Computed values

* bare W(110) surface, bis(tert-butylimido)bis(dimethylamido)molybdenum adsorbed on a full inhibitor layer of (dimethylamino)trimethylsilane (bound by SiMe3(NMe2) → SiC5H14N* + ½ H2; 2.0 per nm²), supercell area of 1.48 nm²: r2SCAN+rVV10 shortest H···H distance between the molecule and an inhibitor 2.14 Å, height of the precursor Mo atom above the topmost heavy atom of the undisturbed layer 3.2 Å, net Bader charge of the adsorbed molecule 0.00 e
* bare Ru(0001), (benzene)(1,3-cyclohexadiene)ruthenium adsorbed on a full inhibitor layer of butanethiol (bound by BuSH → C4H9S* + ½ H2; 5.7 per nm²), 1.57 nm² cell: r2SCAN+rVV10 shortest H···H distance between the molecule and an inhibitor 2.21 Å, height of the precursor Ru atom above the topmost heavy atom of the undisturbed layer 3.3 Å, net Bader charge of the adsorbed molecule 0.01 e